Calculated properties

Task: estimate the r2SCAN+rVV10 result for (0001)-oriented wurtzite-type Al₀.₇₅Y₀.₂₅N between B-terminated ZrB₂(0001) electrodes at zero bias (8 cation layers, chemically ordered alloy with zigzag chains of the minority cation, AlB₂-structured ZrB₂ strained to fit the film, sharp single-domain model, layers numbered in the direction of the polarization) (remark: not checked against measurements; the electrode is strained by up to 5.6%).
Answer: average cation charge from Bader analysis in cation layer 7 2.28 e and average cation charge from Bader analysis in cation layer 8 2.23 e

Q: What does r2SCAN+rVV10 give for a shorted metal-ferroelectric-metal structure of Pca2_1 ZrO₂(001) with Mo(110) as top and bottom electrodes (8 cation planes thick, bcc Mo strained to fit the film, abrupt single-domain model, polarization counted from cubic fluorite, with 1/2 F added for each outermost cation at its top interface, polarized away from the top interface, planes counted from the interface that the polarization points away from) (remark: not checked against measurements)?
A: The average cation charge from Bader analysis in cation layer 7 is 2.67 e and the average cation charge from Bader analysis in cation layer 8 is 2.25 e.

Task: estimate the r2SCAN+rVV10 result for a shorted metal-insulator-metal capacitor with IrAl(110) electrodes and a wurtzite AlN(0001) dielectric (8 cation planes thick, CsCl-type IrAl strained to fit the film, abrupt single-domain model, polarized from bottom to top, with one N vacancy in the outermost layer at the bottom interface, one per 83 Å², neutral cell, planes counted from the interface that the polarization points away from) (remark: not checked against measurements; the electrode is strained by up to 5.8%; an electrode reconstructed).
Answer: average cation charge from Bader analysis in cation layer 7 2.40 e and average cation charge from Bader analysis in cation layer 8 2.27 e

Q: What does r2SCAN+rVV10 give for a short-circuited TiB₂(0001)/ZrO₂(001)/TiB₂(0001) capacitor with a polar Pca2_1 film and B-terminated electrodes (8-cation-layer film, TiB₂ (AlB₂ structure) strained to the film lattice, abrupt monodomain model, polarization referenced to the cubic fluorite phase and pointing from the first layer to the last) (remark: not checked against measurements)?
A: The average cation charge from Bader analysis in cation layer 7 is 2.68 e and the average cation charge from Bader analysis in cation layer 8 is 2.48 e.

Task: estimate the r2SCAN+rVV10 result for a short-circuited TiN(111)/Hf₀.₅Zr₀.₅O₂(001)/TiN(111) capacitor with a polar Pca2_1 film and Ti-terminated electrodes (8 cation planes thick, ordered alloy, rock-salt TiN strained to fit the film, abrupt single-domain model, polarization counted from cubic fluorite, with W in place of all the outermost cations and 1 O added for each outermost cation at its top interface, polarized away from the top interface, planes counted from the interface that the polarization points away from) (remark: not checked against measurements; the film became distorted at an interface).
Answer: average cation charge from Bader analysis in cation layer 7 2.55 e and average cation charge from Bader analysis in cation layer 8 2.00 e